Computed values

Within LAK on r²SCAN geometries, an O atom (bonded to 2 In, 1 Ga and 1 Zn; to 2 In and 1 Ga without the defect; 2.41 Å from the defect) at an O vacancy holding one H (charge -1; as H on metal; the missing O was bonded to 2 In, 1 Ga and 1 Zn; nearest metals Ga at 1.9 Å, Zn at 1.9 Å, In at 2.1 Å, In at 2.3 Å and In at 3.7 Å) in amorphous In-Ga-Zn oxide (In:Ga:Zn = 3:1:2) (remark: such values missed their lab check; a learned potential made the glass; metals trap two of the electrons, and in HSE06 such forms are almost never as stable as charge +1) is found to have a quadrupole coupling C_Q of ¹⁷O of 3.58 MHz.
Within r²SCAN+rVV10, a free-standing (110) film of 10 cation layers cut from monoclinic (P21/c) HfO2 (bare) (remark: this method missed its lab check) is found to have a change from the bulk in the spacing between cation layers 1 and 2 (counted from the surface, mean of both faces) of -16.3 %, a change from the bulk in the spacing between cation layers 2 and 3 (counted from the surface, mean of both faces) of 7.0 %, a change from the bulk in the spacing between cation layers 3 and 4 (counted from the surface, mean of both faces) of -4.5 %, a change from the bulk in the spacing between cation layers 4 and 5 (counted from the surface, mean of both faces) of 1.7 % and a change from the bulk in the spacing between cation layers 5 and 6 (counted from the surface, mean of both faces) of -1.8 %.
CO* → C* + O* on Mo(110) was studied in optB88-vdW//rev-vdW-DF2 (remark: the same calculation in rev-vdW-DF2 missed its lab check), where its activation barrier from the adsorbed reactant equals 0.82 eV and its energy of the transition state relative to the gas-phase reactant equals -1.08 eV.
Within HSE06 (partly with r²SCAN force constants) + T-matrix and Boltzmann transport, a Co interstitial in diamond (carbon) (defects of charge -1 at 1 × 10²⁰ cm⁻³, no scattering by free electrons or holes) (remark: the same calculation in r2SCAN missed its lab check on dopants that give free carriers; from a small supercell, whose images affect the defect strongly) is found to have a mean phonon-defect scattering rate (4 THz) of 7.0 ns⁻¹, a mean phonon-defect scattering rate (6 THz) of 590 ns⁻¹, a mean phonon-defect scattering rate (8 THz) of 240 ns⁻¹, a mean phonon-defect scattering rate (12 THz) of 110 ns⁻¹, a mean phonon-defect scattering rate (16 THz) of 200 ns⁻¹ and a mean phonon-defect scattering rate (24 THz) of 180 ns⁻¹.
Co at the B position in boron nitride (BN) (F-43m, no. 216) (charge state -1, 3 unpaired electrons) was studied in PBEsol, where its distance from Co to N (the 4 nearest N) equals 1.80 Å and its stretching force constant between Co and N (the 4 nearest N) equals 19.7 eV/Å².
The etch step (*O)SiF3 + HBr(g) → *OH + SiBrF3(g) (HBr breaking the last Si-O back bond; once the site has reacted with 2 HF) on noncrystalline SiO2 surface with 4.1 OH per 100 Å² (initial coordination shell of the reacting Si: 3 F at 1.56, 1.57 and 1.57 Å plus 1 O at 1.60 Å, scissile bond 1.60 Å, supercell area 1.45 nm²) was studied in HSE06-D3(BJ)//r²SCAN+rVV10 with a ωB97M-V cluster correction (remark: not checked against measurements; a better way to the gas may need less; one patch of a glass that a learned potential made; one site of one small amorphous model; the surface is metastable, as it has a lower form), where its desorption energy of the gaseous product equals 0.44 eV.
monoclinic (P21/c) ZrO2 with uncompensated vacancies on 3.12% of the O sites (clamped to the polar phase's (001) plane at +2% biaxial strain, in its own lowest orientation, Zr32O62 cell) was studied in r2SCAN (remark: not checked against measurements), where its shortest edge of the pseudocubic cell equals 5.162 Å, its middle edge of the pseudocubic cell equals 5.175 Å and its longest edge of the pseudocubic cell equals 5.388 Å.
HfO2:Zr (Pca2₁, Zr on 50% of cation sites) (zero external stress, one Hf16Zr16O64 SQS supercell, one domain, index 1 for the long axis and 3 for the polar axis, pointing along P relative to fluorite) was studied in LDA (remark: not checked against measurements), where its piezoelectric constant e33 equals -1.61 C/m², its piezoelectric constant e31 equals -1.24 C/m², its piezoelectric constant e32 equals -1.52 C/m², its piezoelectric constant e15 equals -0.17 C/m² and its piezoelectric constant e24 equals 0.74 C/m².
O vacancy with 2 added F atoms near the amorphous Al2O3/amorphous InGaZnO4 interface (within non-crystalline InGaZnO4, 0.7 Å from interface no. 2) was studied in HSE06 (remark: one site in one model; a lower structure may be missing; not checked against measurements), where its passivation reaction energy (negative if exothermic) exchanging atoms with F2 molecules (Fermi level at mid-gap of amorphous InGaZnO4) equals -5.64 eV and its passivation reaction energy (negative if exothermic) from 2 HF, releasing H2 (Fermi level at mid-gap of amorphous InGaZnO4) equals 0.17 eV.
Within optB88-vdW on rev-vdW-DF2 geometries, an ordered monolayer of C6H6O (R-OH → RO* + H*, R = phenyl, H* on a surface anion) on bare α-Al2O3(0001) (3.41 molecules per nm², 2 per cell) (remark: not checked against measurements) is found to have a reaction energy per molecule (from the uncoated surface and the gas, negative if favourable) of -2.40 eV.
Within LDA on r²SCAN+rVV10 geometries, a free-standing (100) slab of antipolar orthorhombic (Pbca) ZrO2 with 6 cation layers (indexed with a = 10.1 Å, b = 5.3 Å, c = 5.1 Å, clean slab biaxially strained by -3%) (remark: not checked against measurements) is found to have a surface energy (mean of both faces, relative to the equally strained crystal) of 2.20 J/m², an energy relative to the bulk monoclinic (P21/c) phase without strain of 631.0 meV per cation, an energy of the equally strained crystal that it was cut from relative to the bulk monoclinic (P21/c) phase without strain of 54.6 meV per cation and a magnitude of the difference between its faces' vacuum levels of 0.00 eV.
A Ge–Ge defect pair (Ge_{Si}–Ge_{Si}) in c-elemental silicon (net charge 0 e) was studied in r2SCAN (remark: such values missed their lab check; one k-point can split like atoms by about 0.3 eV; the frozen core may make Si's shifts 10 to 20% too large), where its initial-state Si 2p binding-energy shift from the perfect crystal (mean over 6 atoms 3.0 Å from the defect's centre) equals 0.04 eV, its initial-state Si 2p binding-energy shift from the perfect crystal (mean over 2 atoms 4.0 Å from the defect's centre) equals 0.00 eV and its initial-state Si 2p binding-energy shift from the perfect crystal (mean over 6 atoms 4.9 Å from the defect's centre) equals -0.01 eV.